Simulation summary

## Ti2Pt3 in I4/mmm
PBEsol results
bulk modulus: 228 GPa

## ordered Hf<sub>0.5</sub>Ti<sub>0.5</sub>Al<sub>3</sub> in P-6m2, #187
PET-OMat-S (machine-learned potential) results
bulk modulus: 100 GPa

## CaMgSi<sub>2</sub>Al in I-4m2, #119
PBEsol results
bulk modulus: 65 GPa

## half-Heusler BiPtSc
PBEsol results
bulk modulus: 110 GPa

## ZnCuEu<sub>2</sub> in R3m, #160
rVV10 results
bulk modulus: 25 GPa

## barium aluminum tantalate (Ba<sub>2</sub>AlTaO<sub>6</sub>) in Fm-3m, #225
PBEsol results
bulk modulus: 176 GPa

## Al<sub>2</sub>Mo in Cmmm, #65
HSE06 results
bulk modulus: 154 GPa

## CdScLaHg in F-43m, #216
PET-OMat-S (machine-learned potential) results
bulk modulus: 53 GPa

## Pb<sub>2</sub>ZrSrO<sub>7</sub> in C2, #5
SevenNet-l3i5 (machine-learned potential) results
bulk modulus: 92 GPa

## La2Zn3InAl4 in Amm2
PBEsol results
bulk modulus: 77 GPa

## MgSnN2 in I-42d
r2SCAN results
bulk modulus: 135 GPa

## Zn3AsBr2Cl in Pm
PBEsol results
bulk modulus: 23 GPa

## LaNb2Al4 in I4/mmm
MACE-MPA-0 (machine-learned potential) results
bulk modulus: 105 GPa

## Sn<sub>2</sub>InAg in P4/mmm, #123
PET-MAD-S 1.6 (machine-learned potential) results
bulk modulus: 47 GPa

## Ta3VPt4Al4 in P-43m
BEEF-vdW results
bulk modulus: 164 GPa

## Hf2ZrVN2 in Pm
PBEsol results
bulk modulus: 205 GPa

## ScY<sub>2</sub>Mg in P4/mmm, #123
PET-MAD-S 1.6 (machine-learned potential) results
bulk modulus: 39 GPa

## RuNbSi in P4/nmm, #129
HSE06 results
bulk modulus: 206 GPa

## Cd2PbSSeTe in #107
PET-MAD-S 1.6 (machine-learned potential) results
bulk modulus: 47 GPa

## Ba2SrMg6N6 in P-31m
PBEsol results
bulk modulus: 94 GPa

## Zr<sub>2</sub>Hf<sub>2</sub>N<sub>3</sub> in I4/mmm, #139
PBEsol results
bulk modulus: 229 GPa

## Co9Ni2Ir in P-62m
PBEsol results
bulk modulus: 248 GPa

## Ru<sub>5</sub>NiNb<sub>4</sub>Ti<sub>2</sub> in I4/mmm, #139
PET-OMat-S (machine-learned potential) results
bulk modulus: 210 GPa

## ordered Ta<sub>0.5</sub>Nb<sub>0.5</sub> in Cmme, #67
HSE06 results
bulk modulus: 195 GPa